{"formula": "baddeleyite-type hafnium(IV) oxide", "case": "niobium replacing hafnium (Nb(Hf))", "xc": "DD-RSH-CAM", "distance from the Nb atom to its nearest neighbour, O (charge +1) [Å]": 1.91, "displacement of the Nb atom from the lattice site (charge +1) [Å]": 0.04, "distance from the Nb atom to its nearest neighbour, O (charge 0) [Å]": 1.99, "displacement of the Nb atom from the lattice site (charge 0) [Å]": 0.04, "distance from the Nb atom to its nearest neighbour, O (charge -1) [Å]": 2.09, "displacement of the Nb atom from the lattice site (charge -1) [Å]": 0.05}